Task: estimate the r2SCAN+SOC result for trigonal Zn3CdS2Te2(11-20) surface [P3m1] (8.3 Å film).
Answer: calculated Eg 1.99 eV

Q: What does GLLB-SC give for Ba6SbAsCl2Br4 [I4/mmm]?
A: The conduction-band effective mass is 0.45 m_e.

Q: What does r2SCAN give for monoclinic Nb6Ta2Ti(001) surface [C2/m] (5.0 Å film)?
A: The surface energy γ is 2.68 J/m^2.

Q: What does r2SCAN give for tetragonal Al2CuMo5 [P-4m2]?
A: The unit-cell edge length a is 4.876 angstrom and the cell parameter along the c axis is 5.022 angstrom.

Task: estimate the PBEsol result for double perovskite IrZnLa2O6(010) surface (5.7 Å film).
Answer: valence band maximum below the vacuum level 4.39 eV

Task: estimate the evGW@r2SCAN result for As substituting for O (site 2 of 4) in α-Ta2SrO6 (1 in 24).
Answer: calculated electronic gap between occupied and empty levels 2.287 eV

Q: What does PBEsol give for the (11-20) surface of Ca4MgTe5 [R-3m] (4.4 Å film)?
A: The surface energy γ is 0.52 J/m^2.

Q: What does HSE06 give for orthorhombic ZnSrO2(100) surface [Pna21] (9.4 Å film) (remark: doubtful: it includes the strain energy of another functional's geometry)?
A: The surface energy γ is 0.70 J/m^2.

Task: estimate the vdW-DF2 result for trigonal TiCsO6I(11-20) surface [P312] (7.8 Å film).
Answer: electron affinity χ 5.72 eV

Q: What does PBEsol give for Se substituting for Cl in tetragonal CuKFCl2 [I4/mcm] (1 in 12) (remark: doubtful: it relaxed to a cell whose proportions differ from the given one's by over 8%)?
A: The DOS within ~0.4 eV of EF is 0.348 states/eV per atom.

Q: What does HISS give for tetragonal Pt3Mg5(101) surface [I4/mcm] (4.7 Å film)?
A: The work function is 3.70 eV.

Task: estimate the mBEEF result for tetragonal ZrPS(100) surface [P4/nmm] (3.6 Å film).
Answer: calculated Eg 0.00 eV